DFT results

When MnFe2 [Fd-3m] is calculated with r2SCAN meta-GGA, the crystallographic density Dx is 7.10 g/cc, the E_compound − E_competing phases is 132 meV per atom, the cohesive energy is 4.05 eV/atom and the N(EF) is 0.76 per eV per atom.
When Ti16CrAl15 [P4/mmm] is calculated with r2SCAN meta-GGA, the crystallographic density Dx is 3.93 g/cc, the E_compound − E_competing phases is 11 meV per atom, the cohesive energy is 4.55 eV/atom and the N(EF) is 0.60 per eV per atom.
We ran r2SCAN meta-GGA on Mn4Si3 [P21/c] and found that its crystallographic density Dx is 5.88 g/cc, its E_compound − E_competing phases is 60 meV per atom, its cohesive energy is 4.14 eV/atom and its N(EF) is 0.48 per eV per atom.
We ran r²SCAN+rVV10 on LiAlHO [P3] and found that its crystallographic density Dx is 2.32 g/cc, its E_compound − E_competing phases is 95 meV per atom, its cohesive energy is 4.20 eV/atom and its N(EF) is 0.06 per eV per atom.
When Zn2InO4 [P-1] is calculated with r²SCAN+rVV10, the crystallographic density Dx is 5.76 g/cc, the E_compound − E_competing phases is 58 meV per atom and the cohesive energy is 4.07 eV/atom.
We ran r2SCAN meta-GGA on LaGaO2 [R-3m] and found that its crystallographic density Dx is 5.58 g/cc, its E_compound − E_competing phases is 89 meV per atom and its N(EF) is 0.10 per eV per atom.
We ran r2SCAN meta-GGA on BiGa3O6 [Cmc21] and found that its crystallographic density Dx is 6.57 g/cc, its E_compound − E_competing phases is 9 meV per atom and its cohesive energy is 4.68 eV/atom.
When Mn2Pt4ZnGa [P4/mmm] is calculated with r2SCAN meta-GGA, the crystallographic density Dx is 14.60 g/cc, the E_compound − E_competing phases is 16 meV per atom, the cohesive energy is 4.89 eV/atom and the N(EF) is 0.22 per eV per atom.